First-principles data

compound  symmetry  theory  lowest optical phonon at the zone centre (negative if imaginary) [cm⁻¹]
intermetallic SrY3In2  Pmc21  DFT (PBEsol)  21.81
Mg4ZnGa  P4/mmm  PET-OMat-S (machine-learned potential)  64.25
intermetallic Ni2AuSn  I4/mmm  DFT (PBEsol)  40.79
Cs2AgBiCl6  I4/m  PET-OMAD-S (machine-learned potential)  15.31
cesium barium cadmium telluride (Cs2BaCd2Te4)  C2/m  DFT (PBEsol)  30.54
Zr6AuAg  I4/mmm  PET-OMat-S (machine-learned potential)  69.84
FeCo4Ni  P3m1  MEAM (force field)  74.87
Y3PdZn3Ge2  P-62m  DFT (PBEsol)  99.09